Computed values

We ran DFT-HSE06 on TiVAl2 (space group P4/mmm) and found that its formation enthalpy is -0.4 eV per atom. We ran DFT (LDA) on Pb4Se2STe (space group Cm) and found that its Debye temperature (elastic) is 213.7 K. When Sc2H2O2SeS (space group Pm) is calculated with DFT-r2SCAN, the total (electronic + ionic) dielectric constant is 11. When NbZrS2Te2 (space group Cm) is calculated with r2SCAN+D3(BJ), the DOS near EF (about ±0.2 eV) is 0.471 states/eV per atom. We ran DFT-PBEsol on Ba5SrS2Se4 (space group C2/m) and found that its K0 is 43 GPa. We ran DFT-r2SCAN on the Mg-La-Al compound Mg4LaAl3 (space group P4/mmm) and found that its room-temperature resistivity is 14 uOhm cm. When the Ba-Au-Zn-Ga compound BaAuZn2Ga (space group Imm2) (under 2 GPa pressure) is calculated with DFT-r2SCAN, the atomic volume is 22 Å3/atom. We ran rVV10 on I2Br (space group C2) (remark: without LO-TO splitting) and found that its highest optical phonon frequency at Γ is 157 cm⁻¹.